Calculated properties

* SnYF7 [P2_1]: r²SCAN formation energy -3.51 eV per atom
* MnBeSiTe4 [I-4]: r2SCAN+rVV10 largest atomic moment 4.36 μB, magnetisation 0.00 T, lead of parallel spins over the best other order -6 meV per magnetic atom
* ZnNi4Mn2 [P2/m]: r²SCAN largest atomic moment 3.62 μB, magnetisation 1.10 T, size of the spin polarisation at Fermi level 31 %, lead of parallel spins over the best other order -23 meV per magnetic atom
* RhCuRb2Br6 [Fm-3m]: r2SCAN+rVV10 volume 26.9 Å³ per atom